Computed values

Ca3Pd2Au [Cmmm], (010) surface, 14.8 Å film by HSE (remark: doubtful: it includes the strain energy of another functional's geometry) -> surface energy 0.70 J/m2
orthorhombic Pt5Pd4(0 1 0) surface [Immm, orthorhombic], 16.5 Å film by EAM (force field) -> surface energy 2.23 J/m2
orthorhombic Rh6NiAl5(0 1 0) surface [Cmmm, orthorhombic], 12.6 Å film by HISS (remark: doubtful: it includes the strain energy of another functional's geometry) -> surface energy 2.27 J/m2
monoclinic NaLiZnSe2(0 0 1) surface [C2/m, monoclinic], 7.9 Å film by HSE -> surface energy 0.28 J/m2
tetragonal Ca5Au4Ge(1 1 0) surface [P4/mmm, tetragonal], 10.0 Å film by HSE (remark: doubtful: it includes the strain energy of another functional's geometry) -> surface energy 0.62 J/m2
hexagonal Ca5ZnPb3(11-20) surface [P6_3/mcm, hexagonal], 9.4 Å film by r2SCAN+SOC (remark: doubtful: it includes the strain energy of another functional's geometry) -> surface energy 0.82 J/m2
tetragonal Sc3GeN(1 0 1) surface [P4/mbm, tetragonal], 5.3 Å film by r²SCAN -> surface energy 1.65 J/m2
monoclinic V4Mo5(1 1 0) surface [C2/m, monoclinic], 14.9 Å film by vdW-DF2 (remark: doubtful: it includes the strain energy of another functional's geometry) -> surface energy 2.48 J/m2